isolated Li atom on substrate-free 1T-HfSe₂ single layer with a cross-layer Se vacancy pair on nearest-neighbour top and bottom sites, at the transition state for passing through | r2SCAN+rVV10 | minimum Li–Se separation: 2.79 Å